First-principles data

Compound  System  Method  Remark  Result
one Cs atom on free-standing monolayer 1H-MoS2 with one Mo vacancy  where it lands  r2SCAN+rVV10  -  Bader charge on the Cs atom 0.90 e; Hirshfeld atomic spin moment, Cs 0.00 μB; total magnetization 1 μB; r_min(Cs–S) 3.36 Å
an extra Cs atom in fluorosilicate glass (SiOF) with 7% F  charge +1, mean over cells' lowest sites  r2SCAN  the glass is a bond-switching model  Bader charge on the Cs atom 0.95 e; total magnetization 0 μB
one Cs atom on a free-standing trigonal-prismatic (1H) WSe2 monolayer lacking one Se atom in the upper face and the Se atom directly beneath it  where it lands  r2SCAN+rVV10  -  Bader charge on the Cs atom 0.86 e; Hirshfeld atomic spin moment, Cs 0.01 μB; total magnetization 1 μB; r_min(Cs–Se) 3.79 Å; r_min(Cs–W) 4.07 Å
one Cs atom on free-standing pristine monolayer 1H-TaS2  where it lands  rev-vdW-DF2  -  Bader charge on the Cs atom 0.89 e; Hirshfeld atomic spin moment, Cs 0.00 μB; total magnetization 0 μB; r_min(Cs–S) 3.35 Å
single Cs atom on freestanding pristine monolayer 1T-TiS2  where it lands  r2SCAN+rVV10  -  Bader charge on the Cs atom 0.90 e; Hirshfeld atomic spin moment, Cs 0.00 μB; total magnetization 0 μB; r_min(Cs–S) 3.36 Å
single Cs atom on freestanding pristine monolayer 1T-PtSe2  where it lands  r2SCAN+rVV10  -  Bader charge on the Cs atom 0.87 e; r_min(Cs–Se) 3.55 Å
single cesium adatom on suspended monolayer MoTe2 (1H polytype) without defects  where it lands  r2SCAN+rVV10  -  Bader charge on the Cs atom 0.88 e; r_min(Cs–Te) 3.74 Å
single Cs atom on freestanding 1H-NbS2 monolayer with one S vacancy in the top S layer  where it lands from below  rev-vdW-DF2  -  Bader charge on the Cs atom 0.89 e; Hirshfeld atomic spin moment, Cs 0.00 μB; total magnetization 0 μB; r_min(Cs–S) 3.31 Å
one Cs atom on a free-standing trigonal-prismatic (1H) WS2 monolayer lacking one S atom in the upper face and the S atom directly beneath it  where it lands  r2SCAN+rVV10  -  Bader charge on the Cs atom 0.88 e; Hirshfeld atomic spin moment, Cs 0.01 μB; total magnetization 1 μB; r_min(Cs–S) 3.71 Å; r_min(Cs–W) 4.04 Å
single Cs atom on freestanding h-BN monolayer with a 21.8° tilt grain boundary of pentagon-heptagon (5-7) pairs containing B-B bonds  where it lands from above  r2SCAN+rVV10  -  Bader charge on the Cs atom 0.79 e; Hirshfeld atomic spin moment, Cs 0.16 μB; total magnetization 1 μB; r_min(Cs–N) 3.18 Å; r_min(Cs–B) 3.27 Å